First-principles data

Within r²SCAN on HSE06 geometries, Pd on Mg's site in MgO [Fm-3m] (charge 0, spin 1, about Oh symmetry, nucleus: Mg with 6 O at 2.04 to 2.11 Å, 4.24 Å from the atom with the most spin, mean of 6 alike) (remark: the isotropic part lacks core polarization) is found to have a ²⁵Mg Fermi contact term a$_{iso}$ of -1.88 MHz and a b(²⁵Mg) = (A∥ − a)/2 of -0.26 MHz.